First-principles data

At the rev-vdW-DF2 level, HfSnTe₂ (P4mm) (remark: doubtful: the cell and its end members may not have kept one structure) shows an energy of mixing from HfTe and SnTe in the P4/nmm structure of 283.6 meV/atom.